## low-density a-InGaZnO₄ (ρ = 4.75 g/cm³), O atom (bonded to 1 In and 2 Ga; 3.96 Å from the defect) at an O vacancy (charge +2; the missing O was bonded to 1 In, 1 Ga and 1 Zn; nearest metals Zn at 2.0 Å, In at 2.3 Å, Ga at 2.9 Å, Zn at 3.2 Å and Ga at 3.3 Å)
LAK on r²SCAN geometries results
remark: such values missed their lab check; a learned potential made the glass
quadrupole coupling C_Q of ¹⁷O: 3.49 MHz